We ran r2SCAN on a Ga atom (with a share of the trapped electrons; neighbours O at 1.93, 2.02 and 2.05 Å; nearest metal Zn at 2.47 Å; 1.67 Å from the defect) at an O vacancy holding one H (charge -1; as H on metal; the missing O was bonded to 2 Ga and 1 Zn; nearest metals Zn at 1.5 Å, Ga at 1.7 Å, Ga at 2.1 Å, In at 3.3 Å and In at 3.8 Å) in a-InGaZnO4 (low density, 5.24 g/cc) (remark: not checked against measurements; a learned potential made the glass; metals trap two of the electrons, and in HSE06 such forms are almost never as stable as charge +1; without the cell's charged background, about 0.2 eV higher per unit of positive charge; with the core hole its sign may differ) and found that its initial-state Ga 1s binding-energy shift (relative to its element's mean in the defect-free film) is 0.00 eV and its initial-state Ga 1s binding-energy shift (relative to the same atom without the defect) is -0.46 eV.
We ran r2SCAN on an O atom (bonded to 1 In, 1 Ga and 1 Zn; 2.80 Å from the defect) at an O vacancy holding one H (charge -1; as H on metal; the missing O was bonded to 1 In and 3 Zn; nearest metals Ga at 1.5 Å, In at 1.8 Å, Zn at 2.5 Å, Zn at 2.6 Å and Zn at 3.3 Å) in amorphous indium gallium zinc oxide with an atomic ratio of In:Ga:Zn = 1:1:4 (remark: such values missed their lab check; a learned potential made the glass; metals trap two of the electrons, and in HSE06 such forms are almost never as stable as charge +1) and found that its quadrupole coupling C_Q of ¹⁷O is 5.17 MHz and its field-gradient asymmetry η is 0.46.